Simulation summary

single silicon vacancy near the boundary between SiO₂ and (110) Si₀.₇₅Ge₀.₂₅ epitaxially strained to Si, 8.7 Å deep in Si₀.₇₅Ge₀.₂₅ from interface 1, site coordinated by 3 Ge and 1 Si by HSE06 hybrid DFT (remark: one site in one model; this method missed its lab check) -> isotropic Si-29 hyperfine coupling of the atom with the most spin (charge state +1) -294.0 MHz
SiO₂/4H-SiC(112̄0) interface with one nearby C atom replaced by Si, site coordinated to 4 Si in the 4H-SiC layer, at a distance of 3.8 Å from interface 1 by HSE06 hybrid DFT (remark: one site in one model; this method missed its lab check) -> isotropic Si-29 hyperfine coupling of the atom with the most spin (charge state +2) 0.4 MHz
near-interface Ge vacancy in SiO₂/Si₀.₅Ge₀.₅(001) (Si₀.₅Ge₀.₅ pseudomorphic to Si), 6.2 Å deep in Si₀.₅Ge₀.₅ from interface 2, site coordinated by 2 Ge and 2 Si by HSE06 hybrid DFT (remark: one site in one model; this method missed its lab check) -> isotropic Si-29 hyperfine coupling of the atom with the most spin (charge state -3) -472.1 MHz
an O vacancy with added 2 H near the interface of SiO2 on Si(001) (model 2), 1.4 Å into the amorphous SiO2 from interface 1 by HSE06 hybrid DFT (remark: one site in one model; the passivant doesn't stay bonded at the defect; this method missed its lab check) -> isotropic Si-29 hyperfine coupling of the atom with the most spin (charge state +1) -103.2 MHz
F-decorated O vacancy near the interface of amorphous HfO₂ on amorphous SiO₂, d_int = 5.5 Å (in a-SiO₂, from interface #1) by HSE06 hybrid DFT (remark: one site in one model; this method missed its lab check) -> isotropic Si-29 hyperfine coupling of the atom with the most spin (charge state 0) -1059.8 MHz
regular Si-Si bond plus F near the Si₄O₅N₂-on-Si(001) interface, d_int = 0.1 Å (in a-Si₄O₅N₂, from interface #2) by HSE06 hybrid DFT (remark: one site in one model; its depth differs with its charge; this method missed its lab check) -> isotropic Si-29 hyperfine coupling of the atom with the most spin (charge state 0) -358.0 MHz
V_Si near the interface of SiO₂ on strain-relaxed Si₀.₂₅Ge₀.₇₅(001), 2.4 Å deep in Si₀.₂₅Ge₀.₇₅ from interface 1, site coordinated by 2 Ge and 2 Si by HSE06 hybrid DFT (remark: one site in one model; the defect moves or rebonds away from this site; its rebonding leaves an atom further out short of a bond; this method missed its lab check) -> isotropic Si-29 hyperfine coupling of the atom with the most spin (charge state -3) -415.9 MHz
interstitial O near the interface of HfO2 on Si(001), 0.5 Å into the amorphous HfO2 from interface 1, the upper (001) face of Si against HfO2, bonded to 1 Hf + 2 Si at charge 0, bonded to 1 Hf + 1 Si at charge -2 by HSE06 hybrid DFT (remark: one site in one model; its rebonding leaves an atom further out short of a bond; this method missed its lab check) -> isotropic Si-29 hyperfine coupling of the atom with the most spin (charge state -1) -209.7 MHz
a Si vacancy near the interface of Si3N4 on Si(111), 3.7 Å into the Si from interface 1, at a site bonded to 4 Si by HSE06 hybrid DFT (remark: one site in one model; the defect moves or rebonds away from this site; this method missed its lab check) -> isotropic Si-29 hyperfine coupling of the atom with the most spin (charge state -1) -441.4 MHz
interstitial Si near the interface of HfO2/SiO2 on Si(001), 2.6 Å into the amorphous SiO2 from interface 1, the upper (001) face of Si against SiO2, bonded to 2 O at charge +2, bonded to 1 O + 2 Si at charge -2 by HSE06 hybrid DFT (remark: one site in one model; this method missed its lab check) -> isotropic Si-29 hyperfine coupling of the atom with the most spin (charge state +1) -69.8 MHz
interstitial H in the Si₂N₂O/Si(001) interface region, 1.3 Å on the Si side of interface 2, coordinated by 2 Si at charge +1 and by 1 Si at charge -1 by HSE06 hybrid DFT (remark: one site in one model; this method missed its lab check) -> isotropic Si-29 hyperfine coupling of the atom with the most spin (charge state 0) -279.1 MHz